Simulation summary

Calculations on the NiAgCu4(10-10) surface (space group #164) (9.0 Å film) with HSE06 yield a magnetic moment per atom of 0.15 μB/atom.

Calculations on the MnPt3Sb8(0001) surface (space group #148) (7.4 Å film) with HSE06 (remark: not the ground state) yield a magnetic moment per atom of 0.21 μB/atom.

Calculations on the Cr5Al(100) surface (space group #65) (8.2 Å film) with optB86b-vdW (remark: doubtful) yield a magnetic moment per atom of 0.35 μB/atom.

Calculations on the Co2Pd2Ni5(100) surface (space group #12) (20.5 Å film) with r2SCAN yield a magnetic moment per atom of 0.94 μB/atom.

With LDA, we obtain for the WCo(11-20) surface (space group #166) (8.0 Å film) a magnetic moment per atom of 0.27 μB/atom.

With PBEsol, we obtain for Fe2PdMn3Ni9 (space group #44) a magnetic moment per atom of 1.36 μB/atom.

With HSEsol, we obtain for the (110) surface of Fe3Pd5 (space group P4/mmm) (3.8 Å film) a magnetic moment per atom of 1.52 μB/atom.

With PBEsol, we obtain for the MnAu3(0001) surface (space group #194) (11.7 Å film) (remark: not the ground state) a magnetic moment per atom of 1.13 μB/atom.

With r2SCAN, we obtain for a slab model of the (001) surface of CoPt (about 7 Å thick, with Pd for the outermost Pt) a magnetic moment per atom of 1.10 μB/atom.

With HSE06, we obtain for the ScVO3(11-20) surface (space group #148) (5.1 Å film) a magnetic moment per atom of 0.40 μB/atom.

With vdW-DF2, we obtain for the CoAg2Al2(110) surface (space group #107) (14.6 Å film) a magnetic moment per atom of 0.12 μB/atom.

With PBEsol, we obtain for the VCr2Mn(110) surface (space group #216) (10.0 Å film) (remark: doubtful) a magnetic moment per atom of 0.12 μB/atom.